DFT results

- RhMnAu2S4 (space group P2/c, No. 13), superlattice with a 2 + 2 repeat: r2SCAN (remark: doubtful: it includes the strain energy of another functional's geometry) E_f -0.4 eV per atom
- Zn3GaTi2 (space group R-3m, No. 166): HSE06 E_f -0.3 eV per atom